Compound; System; Functional; Result
non-polar orthorhombic (Pbcn) HfO2 with Mn on 6.25% of the cation sites and compensating vacancies on 3.12% of the O sites; stress-free, one quasi-random Hf30Mn2O62 cell; r2SCAN+rVV10; "average Bader charge of Mn 1.50 e; average Bader charge of Hf 2.73 e; average Bader charge of O -1.37 e"
antipolar orthorhombic (Pbca) Hf0.5Zr0.5O2 doped with 3.12 cat.% Mn, charge-compensated by oxygen vacancies on 1.56% of the O sites; stress-free, Zr16Hf15MnO63 SQS supercell, one configuration; r2SCAN+rVV10; "average Bader charge of Mn 1.51 e; average Bader charge of Hf 2.73 e; average Bader charge of Zr 2.69 e; average Bader charge of O -1.36 e"